Calculated properties

DFT (r2SCAN) predicts that cuprous iodide (CuI) (space group F-43m) (under uniaxial tension along [110], all other stress components relaxed) has a stored elastic energy at 1% elongation of 0.3 meV atom⁻¹, a stored elastic energy at 2.5% elongation of 2.2 meV atom⁻¹, a stored elastic energy at 5% elongation of 8.7 meV atom⁻¹, a stored elastic energy at 7.5% elongation of 18.9 meV atom⁻¹, a stored elastic energy at 10% elongation of 32.2 meV atom⁻¹ and a stored elastic energy at 12.5% elongation of 47.8 meV atom⁻¹.
TASK predicts that the Cl-decorated V_O near the interface of HfO2/SiO2/Si(001) (depth 0.1 Å into a-SiO2 above interface 1, the upper Si(001) face) (remark: one site in one model; one charge is only metastable; the passivant doesn't stay bonded at the defect; its rebonding leaves an atom further out short of a bond; its depth differs with its charge; the same calculation in HSE06 missed its lab check) has a defect level (0/-1) above E_V of silicon of -1.98 eV.
r2SCAN+rVV10 predicts that an isolated In adatom on H-terminated Si(100)-(2×1) (one H per dimer atom) has a d_min(adatom–H) at the saddle point of the lowest-energy hopping path of 2.58 angstrom, a height above the topmost atom of the clean surface at the saddle point of the lowest-barrier hop of -0.70 angstrom, a net Bader charge at the saddle point of the lowest-energy hopping path of 0.41 e and an adatom spin moment magnitude (Hirshfeld) at the lowest-barrier hopping saddle point of 0.27 Bohr magnetons.
hybrid DFT (HSE06) predicts that the C-O pair (CN–ON) in disilicon dinitride oxide (Si2N2O) (space group Cmc21) (charge +1, spin 1/2, about C1 symmetry, nucleus: N with 3 Si at 1.69 to 1.74 Å, 2.82 Å from the atom with the most spin) has a net p-electron spin within the atom's projector augmented-wave sphere of 0.021 electrons.
DFT (r2SCAN) gives P on Si's site next to a vacancy of N in beta-Si3N4 (space group P63/m) (on the N site with 3 Si neighbours at a mean 1.74 Å, net spin 0 μB at charge 0 and 1 μB at charge -1) (remark: one charge is never the lowest (negative U)) a ΔQ in the one-dimensional configuration coordinate diagram (0/-1) of 1.72 amu^½ Å and a ΔR_max between charge states 0 and -1 of 0.15 angstrom.
r2SCAN-D4/SMD//B3LYP-D4 with no outer waters and a literature proton hydration energy gives the reaction [Ca(C2H7O7P2)(H2O)5]⁺(aq) ⇌ [Ca(C2H6O7P2)(H2O)5](aq) + H⁺(aq) (ligand, in any protonation state: 1-hydroxyethane-1,1-diphosphonate) (remark: the same calculation in ωB97M-V/SMD missed its lab check; the method's mean absolute error on like measurements is 4.0 log units) a pKa value at 25 °C of 0.1.
DFT (r2SCAN) predicts that the vacancy-H pair (V_Hf–H_i) in ferroelectric orthorhombic hafnium dioxide (charge -1, C1 symmetry, local vibrational mode: the highest of 3, mainly a stretch of O-H) (remark: the neighbours' giving way would lower it by roughly 2%) has a ν_anh(0→1) of the uncoupled mode of 3310 cm-1, an anharmonic v = 0 → 2 transition wavenumber of 6404 cm-1, an anharmonic fundamental ν_01 after H → D isotopic substitution of 2450 cm-1, an anharmonicity-corrected H/D isotopic wavenumber ratio of 1.351 and an anharmonic frequency shift relative to the harmonic value of -5.7 %.
r2SCAN+rVV10 predicts that a single Mo adatom at a close-packed step of Ag(100) (remark: the adatom is metastable, as it's lower once it enters or rearranges the surface) has an energy change for attachment to the step from the lower terrace, relative to the terrace site of -0.449 eV.
HSE06-D3(BJ) on r2SCAN+rVV10 geometries gives a bilayer of GaSe-type GaInS2 (S-In-Ga-S from the bottom) on ZrS2 midway between AbC AccA and AbC BaaB stacking (sites labeled bottom to top, uppercase for anions and lowercase for cations, strained to the same lattice parameter) (remark: not checked against measurements; sensitive to the layer spacing, which this method didn't relax) an energy relative to AbC AccA stacking of 27.10 meV per unit cell.
hybrid DFT (HSE06) gives Ag substituting for In (AgIn) in bixbyite indium sesquioxide (space group Ia-3) (charge -1, spin 1/2, on the In site with 6 O at a mean 2.19 Å, about C2 symmetry, nucleus: O with 1 Ag at 2.12 Å and 3 In at 2.15 to 2.20 Å, 2.12 Å from the atom with the most spin, mean of 2 alike) a smallest-magnitude principal value of the ¹⁷O hyperfine tensor of -38.5 MHz, a ¹⁷O principal hyperfine coupling constant (middle by magnitude) of -38.6 MHz, a ¹⁷O A-tensor eigenvalue of largest magnitude of -107 MHz and a core-polarization contribution to the ¹⁷O isotropic hyperfine coupling constant of 19.2 MHz.
optB88-vdW//rev-vdW-DF2 gives CCO(ads) → C2(ads) + O(ads) on Rh(111) at a CHC precoverage of 3.0 nm⁻² (lateral cell area: 1.01 nm²) (remark: the same calculation in rev-vdW-DF2 missed its lab check on clean surfaces' barriers) a transition-state energy relative to the adsorbed reactant of 2.78 eV, a reverse activation barrier from the separately adsorbed products of 1.51 eV and a transition-state destabilisation relative to the clean surface, both energies referenced to the gas (positive = less stable) of 0.17 eV.
DD-r2SCAN predicts that B on Mg's site in MgO (space group Fm-3m) (net spin 1 μB at charge 0 and 0 μB at charge -1) has a ΔQ in the one-dimensional configuration coordinate diagram (0/-1) of 4.23 amu^½ Å and a ΔR_max between charge states 0 and -1 of 0.66 angstrom.